Crystal & Space group & Functional & Remark & Single-crystal elastic constant C44 [GPa] & Voigt-Reuss-Hill Poisson ratio ν_VRH & Longitudinal sound velocity vl (polycrystalline) [km/s] & Shear sound speed (polycrystalline) [km/s] & θD from the mean sound velocity [K] \\
\hline
ordered Hg0.5Zn0.5S & P63mc & PET-OMat-S (machine-learned potential) & - & 21.54 & 0.325 & 3.863 & 1.969 & 229.6 \\
Ti3VCN3 & P4mm & SevenNet-l3i5 (machine-learned potential) & - & 119.9 & 0.282 & 9.366 & 5.163 & 806.6 \\
ZrNbSi2 & R-3m & SevenNet-0 (machine-learned potential) & doubtful: it relaxed to a cell whose proportions differ from the given one's by over 8% & 99.67 & 0.382 & 5.882 & 2.570 & 329.4 \\
heazlewoodite-type Ni3Se2 & - & PET-OMAD-S (machine-learned potential) & - & 48.19 & 0.311 & 4.974 & 2.604 & 355.7 \\